Simulation summary

| compound | space group | case | method | remark | result |
|---|---|---|---|---|---|
| Na2H4NiSe2O10 | #2 | -2% biaxial strain in the (100) plane | PBE | - | volume per atom 10.9 Å³/atom |
| Cd2HgS3 | #156 | - | LDA | doubtful: the gap is so narrow that the bands may be inverted | orientationally averaged effective hole mass (harmonic average) 0.081 mₑ |
| ordered Sc0.75In0.25N | #12 | +0.75% biaxial strain in the (001) plane | PBE | - | effective mass of electrons 0.50 mₑ |
| TaSnSe4 | #164 | -1.5% biaxial strain in the (0001) plane | PBE+D3(BJ) | - | strain perpendicular to the (0001) plane 0.870 % |
| K2Mn3ZrF12 | #166 | - | PBE+U | - | enthalpy of formation -3.29 eV atom⁻¹ |
| α-SnS | Pnma | -2.4% biaxial strain in the (100) plane | rVV10 | without LO-TO splitting | highest-frequency Γ mode without LO–TO splitting 260 cm^-1 |
| ZnGa2Se4 | #42 | - | PBEsol | - | volume per atom 23.5 Å³/atom |
| PbSiGe2 | #156 | -2.25% uniaxial strain along [0001], other dimensions held | LDA | - | DOS near EF (about ±0.2 eV) 0.117 states/eV per atom |